Simulation summary

diffusion of Co through the fcc Rh lattice / RPBE (remark: the same calculation in r2SCAN missed its lab check) / relative stability of substitutional Co (energy above the lowest-energy Co state there): 0.00 eV / relative energy of the substitutional Co–vacancy pair on Rh sites, referenced to the most stable Co state there: 1.69 eV